Computed values

r2SCAN run on Al3 Ga8 (C2/m), (100) facet, 4.3 Å thick (remark: doubtful) finished: density of states N(E) averaged over approximately EF ± 0.2 eV = 0.446 states/eV per atom
MGGAC run on B19′ NiTi, (100) facet, 11.3 Å thick finished: density of states N(E) averaged over approximately EF ± 0.2 eV = 0.729 states/eV per atom
PBEsol run on Cu1 Ge1 P3 Si1 (Cm), (010) facet, 5.6 Å thick finished: density of states N(E) averaged over approximately EF ± 0.2 eV = 0.362 states/eV per atom
rev-vdW-DF2 run on Rh2 W1 (I41/amd), (001) facet, 11.5 Å thick finished: density of states N(E) averaged over approximately EF ± 0.2 eV = 0.870 states/eV per atom
SG4 run on Co1 Hf1 Nb1 Si2 (C2/m), (010) facet, 7.6 Å thick finished: density of states N(E) averaged over approximately EF ± 0.2 eV = 0.801 states/eV per atom
LDA run on Mg2 Ti1 Zr1 (P4mm), (110) facet, 10.5 Å thick finished: density of states N(E) averaged over approximately EF ± 0.2 eV = 1.219 states/eV per atom
PBEsol run on Ca1 Ga3 Zn1 (I-4m2) finished: density of states N(E) averaged over approximately EF ± 0.2 eV = 0.199 states/eV per atom, GH = 39.09 GPa, Young's modulus (Voigt–Reuss–Hill average) = 97.31 GPa, elastic stiffness constant C11 = 103.3 GPa, elastic stiffness constant C12 = 38.64 GPa, elastic stiffness constant C13 = 36.66 GPa
HSE06 run on As2 Fe1 Rh1 Sr1 (I-4m2), (100) facet, 6.0 Å thick finished: density of states N(E) averaged over approximately EF ± 0.2 eV = 0.201 states/eV per atom, spin polarisation near the Fermi level = 49.04 %, largest local magnetic moment (spin contribution) = 3.056 μB
r2SCAN run on MgSc4Al5 (P4/mmm), (110) surface, 8.9 Å film finished: density of states N(E) averaged over approximately EF ± 0.2 eV = 0.662 states/eV per atom
GAM run on Co1 I1 Te1 (Pmmn) finished: density of states N(E) averaged over approximately EF ± 0.2 eV = 0.567 states/eV per atom
PBEsol run on O1 Zr3 (P6322), (11-20) facet, 14.0 Å thick finished: density of states N(E) averaged over approximately EF ± 0.2 eV = 0.841 states/eV per atom
HSE06 run on Al2 Ni1 Sc1, (001)-oriented film, about 13 Å thick, with zinc in place of the outermost aluminum (remark: doubtful: the average over energy may be far from the value at the Fermi level itself, and can even change the other way) finished: density of states N(E) averaged over approximately EF ± 0.2 eV = 0.459 states/eV per atom